Task: estimate the r2SCAN+U+rVV10 result for AuCrF7 (P-1, No. 2) (remark: the magnetic order is undecided).
Answer: largest atomic moment 1.55 μB, magnetisation 0.20 T and lead of parallel spins over the best other order 0.0 meV per magnetic atom